Calculated properties

Q: What does optB88-vdW give for tetragonal ordered WNbGe₁.₅Si₂.₅ (P4mm)?
A: The electronic DOS in a window of about ±0.4 eV centered on the Fermi energy is 0.285 states/eV per atom.

Q: What does optB88-vdW give for trigonal Mo1 N2 Zr1 (P312)?
A: The electronic DOS in a window of about ±0.4 eV centered on the Fermi energy is 0.343 states/eV per atom.

Task: estimate the LDA result for orthorhombic Mo1 Si1 Zr1 (Pnma).
Answer: electronic DOS in a window of about ±0.4 eV centered on the Fermi energy 0.491 states/eV per atom

Task: estimate the r2SCAN+SOC result for monoclinic Ga1 Hf2 N1 (Cm).
Answer: electronic DOS in a window of about ±0.4 eV centered on the Fermi energy 0.324 states/eV per atom

Q: What does r²SCAN give for cubic In2 La1 Pd1 (Fm3̄m)?
A: The electronic DOS in a window of about ±0.4 eV centered on the Fermi energy is 0.466 states/eV per atom.

Task: estimate the v2-sregTM result for hexagonal VB₂.
Answer: electronic DOS in a window of about ±0.4 eV centered on the Fermi energy 0.392 states/eV per atom

Q: What does r2SCAN+D3(BJ) give for WHf3S8 (P-6m2)?
A: The electronic DOS in a window of about ±0.4 eV centered on the Fermi energy is 0.226 states/eV per atom.

Q: What does HSEsol+SOC give for orthorhombic Ag1 Cs2 Cu3 K2 (Pmm2)?
A: The electronic DOS in a window of about ±0.4 eV centered on the Fermi energy is 0.311 states/eV per atom and the mixing enthalpy with respect to Pmm2 Cs₄Cu₃Ag and Pmm2 K₄Cu₃Ag is 13.34 meV/atom.

Task: estimate the GGA-PBEsol result for rhombohedral Ga1 Ir3 Y2 (R3̄m).
Answer: electronic DOS in a window of about ±0.4 eV centered on the Fermi energy 0.641 states/eV per atom

Q: What does HSE06 give for trigonal ordered TiMoSe₂.₅Te₁.₅ (P3m1) (+3% biaxial strain in the (0001) plane)?
A: The electronic DOS in a window of about ±0.4 eV centered on the Fermi energy is 0.157 states/eV per atom.

Task: estimate the rMS-RPBEl result for cubic ordered Mo₃Sn₀.₅Ge₀.₅ (Pm3̄).
Answer: electronic DOS in a window of about ±0.4 eV centered on the Fermi energy 0.518 states/eV per atom

Q: What does LDA give for trigonal Mo3 S4 Te4 Ti1 (P3m1) (+1% uniaxial strain along [11-20], other dimensions held)?
A: The electronic DOS in a window of about ±0.4 eV centered on the Fermi energy is 0.321 states/eV per atom.

Q: What does r²SCAN give for tetragonal C6 Ta3 Ti1 V2 (P4mm)?
A: The electronic DOS in a window of about ±0.4 eV centered on the Fermi energy is 0.434 states/eV per atom.

Task: estimate the r²SCAN result for trigonal ordered Ba₀.₂₅Ca₀.₇₅Al₂ (P3m1).
Answer: electronic DOS in a window of about ±0.4 eV centered on the Fermi energy 0.435 states/eV per atom

Task: estimate the r2SCAN+D4+SOC result for monoclinic ordered La₃NSe₁.₅S₀.₅ (C2).
Answer: electronic DOS in a window of about ±0.4 eV centered on the Fermi energy 0.426 states/eV per atom

Q: What does r2SCAN+SOC give for CaAu3Ga2 (Cmmm)?
A: The electronic DOS in a window of about ±0.4 eV centered on the Fermi energy is 0.329 states/eV per atom.